DFT results

Calculations on vacant O site near the boundary between non-crystalline ZrO2 and non-crystalline SiO2 (layer: amorphous ZrO2, distance from interface 2: 4.0 Å, bonded atoms: 3 Zr) with HSE06 (remark: one site in one model; this method missed its lab check) yield an a_iso (91Zr, atom with the most spin, q = +1) of -180.7 MHz.